Task: estimate the PBE result for the strontium titanium tin oxide Sr2TiSnO6 [No. 225].
Answer: energy of formation -2.67 eV per atom